Computed values

| crystal | symmetry | system | theory | result |
|---|---|---|---|---|
| monoclinic Sc$_{3}$Zr$_{2}$Co$_{2}$ | C2/m, No. 12 | pressure: 4 GPa | DFT (r2SCAN) | density of states within about 0.2 eV of the Fermi energy 0.970 states/eV per atom |
| MgCoIrSn | F-43m | -1.5% biaxial strain in the (110) plane | HLE17 | density of states within about 0.2 eV of the Fermi energy 0.418 states/eV per atom; average v$_{F}$ 6.234 10⁵ m/s; spin polarization around the Fermi energy -1.87 %; largest atomic spin magnetic moment 1.243 μB |
| hexagonal LaCoZn | P$\bar{6}$2m, No. 189 | - | DFT-PBEsol | density of states within about 0.2 eV of the Fermi energy 0.680 states/eV per atom |
| trigonal HfTi$_{5}$C$_{4}$ | P3m1, No. 156 | pressure: 8 GPa | OFR2 | density of states within about 0.2 eV of the Fermi energy 0.327 states/eV per atom |
| Ga3AsSb2 | Cm | - | DFT (r2SCAN) | density of states within about 0.2 eV of the Fermi energy 0.364 states/eV per atom |
| hexagonal W$_{2}$Zr$_{3}$N$_{5}$ | P$\bar{6}$m2, No. 187 | in the W$_{2}$Mo$_{3}$N$_{5}$ lattice | TM | density of states within about 0.2 eV of the Fermi energy 0.219 states/eV per atom |
| hcp Fe | P63/mmc | +1.2% shear strain between [11-20] and [1-100] | DFT-PBEsol | density of states within about 0.2 eV of the Fermi energy 1.187 states/eV per atom; average v$_{F}$ 3.674 10⁵ m/s; strain-induced change in total energy 0.911 meV/atom; stress in shear 2.450 GPa |
| hexagonal MgAuP | P6$_{3}$/mmc, No. 194 | - | DFT (r2SCAN) | density of states within about 0.2 eV of the Fermi energy 0.144 states/eV per atom |
| WMoRuCo | Pmm2 | - | OFR2 | density of states within about 0.2 eV of the Fermi energy 1.050 states/eV per atom; average v$_{F}$ 3.529 10⁵ m/s |
| La4SeS4 | C2/m | - | WC | density of states within about 0.2 eV of the Fermi energy 0.500 states/eV per atom |
| trigonal MgYRh$_{2}$Sn$_{2}$ | P$\bar{3}$m1, No. 164 | - | DFT (r2SCAN) | density of states within about 0.2 eV of the Fermi energy 0.438 states/eV per atom; Voigt–Reuss–Hill shear modulus 44.13 GPa; E$_{Hill}$ 115.0 GPa; C$_{11}$ 193.9 GPa; C$_{12}$ 82.77 GPa; C$_{13}$ 58.33 GPa |
| Nb5Mn | P4/mmm | +2% uniaxial strain along [100] | TPSS | density of states within about 0.2 eV of the Fermi energy 0.971 states/eV per atom |
| rhombohedral Li$_{2}$CaAg$_{2}$As$_{2}$ | R$\bar{3}$m, No. 166 | uniaxial strain ε = +1.5% along [0001] | LAK | density of states within about 0.2 eV of the Fermi energy 0.057 states/eV per atom |
| D022 NbAl$_{3}$ | I4/mmm, No. 139 | (110)-plane biaxial strain: -2% | DFT (LDA) | density of states within about 0.2 eV of the Fermi energy 0.153 states/eV per atom; average v$_{F}$ 2.933 10⁵ m/s; strain-induced change in total energy 14.54 meV/atom; mean in-plane normal stress in the tension-positive convention -7.765 GPa |
| orthorhombic MgPd$_{3}$ | Pmmn, No. 59 | - | vdW-DF3-opt1 | density of states within about 0.2 eV of the Fermi energy 0.752 states/eV per atom |
| hexagonal WC | P-6m2 | +1.5% biaxial strain in the (11-20) plane, other dimensions held | HSEsol | density of states within about 0.2 eV of the Fermi energy 0.085 states/eV per atom; strain-induced change in total energy 15.66 meV/atom; mean in-plane normal stress in the tension-positive convention 15.97 GPa |
| Hg5Cu3 | P4/mmm | - | r2SCAN+SOC | density of states within about 0.2 eV of the Fermi energy 0.318 states/eV per atom |
| Hf3NbCN3 | Amm2 | -0.5% biaxial strain in the (001) plane | MS-PBEl | density of states within about 0.2 eV of the Fermi energy 0.288 states/eV per atom |
| tetragonal TaNb$_{4}$W$_{5}$ | P4/mmm, No. 123 | - | hybrid DFT (HSE06) | density of states within about 0.2 eV of the Fermi energy 0.599 states/eV per atom |
| Pt2AgAuGa4 | Pm | +2% biaxial strain in the (010) plane, other dimensions held | DFT (r2SCAN) | density of states within about 0.2 eV of the Fermi energy 0.258 states/eV per atom; mean in-plane normal stress in the tension-positive convention 4.976 GPa |
| monoclinic Pd$_{5}$Hg | C2/m, No. 12 | - | hybrid DFT (HSE06) | density of states within about 0.2 eV of the Fermi energy 0.862 states/eV per atom |
| trigonal CrMo$_{3}$C$_{2}$N$_{2}$ | P3m1, No. 156 | - | hybrid DFT (HSE06) | density of states within about 0.2 eV of the Fermi energy 0.295 states/eV per atom; Voigt–Reuss–Hill shear modulus 279.0 GPa; E$_{Hill}$ 676.2 GPa; C$_{11}$ 694.6 GPa; C$_{12}$ 188.7 GPa; C$_{13}$ 223.4 GPa |
| tetragonal Ba$_{4}$Mg$_{3}$Zn | P4/mmm, No. 123 | - | TM | density of states within about 0.2 eV of the Fermi energy 0.881 states/eV per atom |
| tetragonal ScPdSn$_{2}$ | P4/nmm, No. 129 | in the GdPdSn$_{2}$ lattice | DFT-PBEsol | density of states within about 0.2 eV of the Fermi energy 0.593 states/eV per atom |